According to DFT (PBE), RuCoNiSi6 (space group P3m1, no. 156) has a density of states N(E) averaged over approximately E_F ± 0.2 eV of 0.365 states/eV per atom.
According to DFT (r2SCAN), PbPt2O3 (space group Cmmm) (on the lattice of PbPd2O3) has a density of states N(E) averaged over approximately E_F ± 0.2 eV of 0.314 states/eV per atom.
According to optB88-vdW, CoAuAg2 (space group Pmm2, no. 25) has a density of states N(E) averaged over approximately E_F ± 0.2 eV of 1.020 states/eV per atom, a degree of spin polarisation around E_F of -73.54 % and a largest atomic spin magnetic moment of 1.789 Bohr magnetons.
At the DFT (r2SCAN) level, Se (space group C2/m, no. 12) (at 6 gigapascals) (remark: doubtful) shows a density of states N(E) averaged over approximately E_F ± 0.2 eV of 0.094 states/eV per atom.
At the DFT (PBE) level, Pb2NbSnO6 (space group P4/mmm) shows a density of states N(E) averaged over approximately E_F ± 0.2 eV of 0.368 states/eV per atom.
At the rSCAN level, Al3SbP2As2 (space group Fmm2, no. 42) shows a density of states N(E) averaged over approximately E_F ± 0.2 eV of 0.163 states/eV per atom.
According to r2SCAN+SOC, Sn5C4Ge (space group R3m) has a density of states N(E) averaged over approximately E_F ± 0.2 eV of 0.136 states/eV per atom.
According to DFT (r2SCAN), SrGa2 (space group P6/mmm, no. 191) (uniaxial strain ∥ [1-100]: +0.8%) has a density of states N(E) averaged over approximately E_F ± 0.2 eV of 0.389 states/eV per atom, a Fermi-surface average of v_F of 5.986 10⁵ m/s, an E_strain of 0.580 meV per atom and a uniaxial stress σ (positive in tension) of 0.919 GPa.
According to DFT (LDA), NbTiO4 (space group Cmmm) has a density of states N(E) averaged over approximately E_F ± 0.2 eV of 0.594 states/eV per atom.
According to DFT (PBEsol), Rh2Cu3Al3 (space group P-6m2, no. 187) has a density of states N(E) averaged over approximately E_F ± 0.2 eV of 0.438 states/eV per atom.
At the DFT (PBE) level, Ti4C3N (space group R-3m, no. 166) (-1% equibiaxial strain in (0001)) shows a density of states N(E) averaged over approximately E_F ± 0.2 eV of 0.218 states/eV per atom, an E_strain of 3.824 meV per atom and a mean in-plane stress σ_∥ (positive = tensile) of -5.975 GPa.
According to DFT (PBE), NiFe (space group P-6m2, no. 187) (uniaxial strain ∥ [1-100]: -0.8%) has a density of states N(E) averaged over approximately E_F ± 0.2 eV of 0.879 states/eV per atom, a Fermi-surface average of v_F of 3.281 10⁵ m/s, a degree of spin polarisation around E_F of -58.03 %, a largest atomic spin magnetic moment of 2.514 Bohr magnetons, an E_strain of 0.512 meV per atom and a uniaxial stress σ (positive in tension) of -1.535 GPa. Measurements on unstrained Fe0.5Ni0.5 (alloy, Fm-3m) find an ordered moment of 2.6 μB (for Fe, neutron diffraction and magnetometry).
At the rev-vdW-DF2 level, ordered Ta0.5Nb0.5S2 (space group P-6m2, no. 187) (+2.4% equibiaxial strain in (0001)) shows a density of states N(E) averaged over approximately E_F ± 0.2 eV of 0.893 states/eV per atom, an E_strain of 17.70 meV per atom and a mean in-plane stress σ_∥ (positive = tensile) of 5.828 GPa.
At the vdW-DF-cx level, MoCrTe4 (space group P-6m2, no. 187) (strained +1.5% in shear between [11-20] and [1-100]) shows a density of states N(E) averaged over approximately E_F ± 0.2 eV of 0.378 states/eV per atom, a degree of spin polarisation around E_F of 77.91 % and a largest atomic spin magnetic moment of 2.381 Bohr magnetons.
At the DFT (PBE) level, NbZrSiO6 (space group P3m1) shows a density of states N(E) averaged over approximately E_F ± 0.2 eV of 0.641 states/eV per atom.
According to LAK, HfTa2C2Si (space group P-3m1, no. 164) (at 10 gigapascals) has a density of states N(E) averaged over approximately E_F ± 0.2 eV of 0.514 states/eV per atom.
According to DFT (PBE), Zr2VN3 (space group P-6m2) (on the lattice of Nb2VN3) has a density of states N(E) averaged over approximately E_F ± 0.2 eV of 0.547 states/eV per atom.
According to DFT (r2SCAN), TiReSi (space group P-62m, no. 189) (under uniaxial strain of +3% in the [0001] direction, other dimensions fixed) has a density of states N(E) averaged over approximately E_F ± 0.2 eV of 0.242 states/eV per atom, an E_strain of 13.38 meV per atom and a uniaxial stress σ (positive in tension) of 9.640 GPa.
At the RPBE level, YPt2Ga2 (space group I4/mmm, no. 139) (-4.5% equibiaxial strain in (110)) shows a density of states N(E) averaged over approximately E_F ± 0.2 eV of 0.492 states/eV per atom.
According to DFT (r2SCAN), Nb3RuCN2 (space group I4mm, no. 107) (at 2 gigapascals) has a density of states N(E) averaged over approximately E_F ± 0.2 eV of 0.529 states/eV per atom.
At the DFT (PBE) level, TiZr2VN4 (space group P4mm) shows a density of states N(E) averaged over approximately E_F ± 0.2 eV of 0.572 states/eV per atom, a degree of spin polarisation around E_F of 28.18 % and a largest atomic spin magnetic moment of 1.191 Bohr magnetons.
According to WC, BaPbRu2O6 (space group Imm2, no. 44) has a density of states N(E) averaged over approximately E_F ± 0.2 eV of 0.480 states/eV per atom, a degree of spin polarisation around E_F of -18.92 % and a largest atomic spin magnetic moment of 1.212 Bohr magnetons.
At the DFT (PBE) level, HfWN2 (space group P-6m2, no. 187) shows a density of states N(E) averaged over approximately E_F ± 0.2 eV of 0.169 states/eV per atom and a Fermi-surface average of v_F of 2.803 10⁵ m/s.
At the DFT (PBEsol) level, ordered Hf0.8Ti0.2C (space group Immm, no. 71) (+1.6% equibiaxial strain in (100)) shows a density of states N(E) averaged over approximately E_F ± 0.2 eV of 0.149 states/eV per atom, an E_strain of 9.956 meV per atom and a mean in-plane stress σ_∥ (positive = tensile) of 8.573 GPa.
According to DFT (PBEsol), ordered Hf0.5Zr0.5N (space group P-6m2, no. 187) (+0.75% equibiaxial strain in (10-10)) has a density of states N(E) averaged over approximately E_F ± 0.2 eV of 0.266 states/eV per atom, an E_strain of 2.294 meV per atom and a mean in-plane stress σ_∥ (positive = tensile) of 4.325 GPa.
According to DFT (PBE), In4SbBi3 (space group Amm2) (-0.8% uniaxial strain along [010]) has a density of states N(E) averaged over approximately E_F ± 0.2 eV of 0.278 states/eV per atom.
At the DFT (PBEsol) level, ordered Sn0.5Ge0.5 (space group P63mc, no. 186) (uniaxial strain ∥ [0001]: +1.2%) shows a density of states N(E) averaged over approximately E_F ± 0.2 eV of 0.051 states/eV per atom.
At the DFT (PBE) level, PdNiGe2 (space group P21/m, no. 11) (+1% equibiaxial strain in (001)) shows a density of states N(E) averaged over approximately E_F ± 0.2 eV of 0.359 states/eV per atom, an E_strain of 1.438 meV per atom and a mean in-plane stress σ_∥ (positive = tensile) of 1.587 GPa.
At the PBE+SOC level, InGa2N2As (space group P3m1, no. 156) (-1% equibiaxial strain in (11-20)) shows a density of states N(E) averaged over approximately E_F ± 0.2 eV of 0.105 states/eV per atom.
According to DFT (PBE), CoPdSi2 (space group P21) (-1.5% uniaxial strain along [010]) has a density of states N(E) averaged over approximately E_F ± 0.2 eV of 0.416 states/eV per atom.
According to RPBE, InAgOTe (space group P3m1, no. 156) (in the YAgOTe lattice) has a density of states N(E) averaged over approximately E_F ± 0.2 eV of 0.458 states/eV per atom and a Fermi-surface average of v_F of 4.103 10⁵ m/s.
At the r2SCAN+D3(BJ) level, ordered GaP0.5Sb0.5 (space group P3m1, no. 156) shows a density of states N(E) averaged over approximately E_F ± 0.2 eV of 0.031 states/eV per atom.